Calculated properties

[SevenNet-l3i5 (machine-learned potential)] NbTaY2O8 in P2, no. 3, neutral oxygen vacancy defect (site 4 of 4), 24-atom cell, μi = μi(pure element): defect formation energy = 6.09 eV
[vdW-DF-C09] Al7GaN6P2 in P1, no. 1, neutral nitrogen vacancy defect (site 5 of 6), 32-atom cell, μi = μi(pure element) (remark: doubtful: it includes the strain energy of another functional's geometry): defect formation energy = 4.16 eV
[r²SCAN] Li3PS2Se2 in C2, neutral Se vacancy, 32-atom cell, from the pure elements (remark: doubtful: it includes the strain energy of another functional's geometry): defect formation energy = 1.41 eV
[PBEsol] lautite (CuAsS), neutral copper-on-sulfur antisite, 24-atom cell, μi = μi(pure element): defect formation energy = 2.69 eV
[PBEsol] hexagonal gallium nitride, neutral hydrogen interstitial, Ga-rich limit, 36-atom supercell: defect formation energy = 2.87 eV
[PBE+D3(BJ)] GaIn2Al2P5 in Pm, no. 6, neutral indium vacancy defect (site 4 of 4), 40-atom cell, μi = μi(pure element) (remark: doubtful: it includes the strain energy of another functional's geometry): defect formation energy = 4.40 eV
[MACE-MPA-0 (machine-learned potential)] BiScO2S in P-6m2, no. 187, neutral scandium-on-bismuth antisite, 30-atom cell, μi = μi(pure element): defect formation energy = -5.23 eV
[LDA] Ge5SiAsP5, neutral P vacancy (site 2 of 5) in a sheet, 36-atom cell, from the pure elements (remark: doubtful: it includes the strain energy of another functional's geometry): defect formation energy = 2.58 eV
[PBEsol] InAl3O6 in R3, neutral Al vacancy (site 2 of 3), 40-atom cell, from the pure elements: defect formation energy = 12.20 eV
[MACE-MPA-0 (machine-learned potential)] AlInO2 in P63/mmc, no. 194, neutral aluminum vacancy defect, 32-atom cell, μi = μi(pure element): defect formation energy = 8.88 eV
[PET-MAD-S 1.6 (machine-learned potential)] Ge3Si2C in Imm2, no. 44, neutral carbon vacancy defect, 30-atom cell, μi = μi(pure element): defect formation energy = 0.05 eV
[r²SCAN+D3(BJ)-ATM] SnGeO4 in P2/c, no. 13, neutral oxygen vacancy defect (next to 1 Ge and 2 Sn), 24-atom cell, μi = μi(pure element) (remark: doubtful: it includes the strain energy of another functional's geometry): defect formation energy = 4.61 eV
[PBE] Pd3PtGe4 in Pm, no. 6, neutral germanium-on-platinum antisite, 32-atom cell, μi = μi(pure element): defect formation energy = 2.33 eV
[PBE] SiGe in C2/m, no. 12, neutral hydrogen interstitial, Si-rich limit, 36-atom supercell: defect formation energy = 1.42 eV
[r²SCAN+D3(BJ)] gamma-indium monoselenide, neutral selenium vacancy defect (site 2 of 2), In-rich limit, 28-atom supercell: defect formation energy = 1.27 eV
[PET-MAD-S 1.6 (machine-learned potential)] MoWS4, neutral molybdenum vacancy defect in a sheet, 36-atom cell, μi = μi(pure element): defect formation energy = 5.91 eV
[PBE+D3(BJ)] ZnSn3O4 in Pmm2, no. 25, neutral zinc-on-tin antisite (site 2 of 2), 32-atom cell, μi = μi(pure element): defect formation energy = 0.82 eV
[LAK] Zr2Hf2C3N in R3m, no. 160, neutral carbon vacancy defect (next to 6 Hf), 32-atom cell, μi = μi(pure element) (remark: doubtful: it includes the strain energy of another functional's geometry): defect formation energy = 2.33 eV
[MACE-MPA-0 (machine-learned potential)] wurtzite AlAs in P63mc, neutral Al interstitial, 36-atom cell, As-rich: defect formation energy = 2.67 eV
[PBE] Sn3GeO8 in C2/m, no. 12, neutral oxygen vacancy defect (site 1 of 3), 36-atom cell, μi = μi(pure element) (remark: doubtful): defect formation energy = 3.26 eV
[LDA] SiGe2 in P3m1, neutral Ge vacancy (site 6 of 8), 36-atom cell, Ge-rich (remark: doubtful: it includes the strain energy of another functional's geometry): defect formation energy = 2.74 eV
[TPSS] Sn2Ge2SSe3 in R3m, neutral S-on-Sn antisite (next to 3 Se), 32-atom cell, from the pure elements (remark: doubtful: it includes the strain energy of another functional's geometry): defect formation energy = 2.02 eV
[PBE] ScTaInC in P63mc, neutral Sc vacancy, under +0.8% of biaxial strain in the (0001) plane, 32-atom cell, from the pure elements (remark: doubtful: it includes the strain energy of another functional's geometry): defect formation energy = 4.32 eV
[PET-OMat-S (machine-learned potential)] NbTiC2 in P4/mmm, no. 123, neutral carbon vacancy defect (next to 4 Nb and 2 Ti), 32-atom cell, μi = μi(pure element): defect formation energy = 0.35 eV